DFT results

We ran DFT (PBEsol) on Co2AgAl [P3m1] (uniaxial strain ∥ [1-100]: +1%) and found that its min. optical phonon freq. at Γ (imag. as negative) is 72.48 cm^-1. When Pb2Cl5F [I4mm] is calculated with hybrid DFT (HSE06), the cell volume per atom is 35.3 Å3/atom. When NiZrF6 [Fm-3m] (-0.75% biaxial strain in the (001) plane) is calculated with DFT (r2SCAN), the net magnetic moment μ is 0.25 μB/atom. We ran DFT (r2SCAN) on NbCr2C2 [R-3m] (uniaxial strain ∥ [1-100]: -0.75%) and found that its density of states N(E) averaged over approximately E_F ± 0.2 eV is 0.894 states/eV per atom, its strain energy is 0.685 meV/atom and its σ (uniaxial, tension positive) is -2.992 GPa. When Ag2Al2STeSe2 [C2] (ε_biax = +1% in the (001) plane) is calculated with DFT (PBEsol), the computed lowest direct band-gap energy E_dir is 1.108 eV. When Ni8Sn [I4/mmm] (ε_biax = +3% in the (001) plane) is calculated with DFT (PBEsol), the net magnetic moment μ is 0.27 μB/atom. We ran DFT-LDA on Sc2HfZrTi4Sb4 [Amm2] and found that its density of states N(E) averaged over approximately E_F ± 0.4 eV is 0.891 states/eV per atom. When TiSe2 [P6_3mc] (ε_biax = +1.6% in the (0001) plane) is calculated with DFT-LDA, the density of states N(E) averaged over approximately E_F ± 0.2 eV is 0.367 states/eV per atom, the strain energy is 3.188 meV/atom and the avg. in-plane stress (+ = tension) is 1.982 GPa.